Computed values

Formula & System & Theory & Remark & ¹⁷O NMR quadrupolar coupling parameter C_Q [MHz] \\
\hline
amorphous In-Ga-Zn-O (In:Ga:Zn = 1:2:1) & O atom (bonded to 2 Ga and 1 Zn; to 3 Ga and 1 Zn without the defect; 3.81 Å from the defect) at an O vacancy holding two H (charge +2; as one H on metal and a hydroxyl; the missing O was bonded to 1 Ga and 3 Zn; nearest metals Zn at 1.8 Å, Zn at 1.9 Å, Zn at 2.1 Å, Ga at 2.4 Å and In at 3.4 Å) & LAK on r2SCAN geometries & such values missed their lab check; a learned potential made the glass & -3.21 \\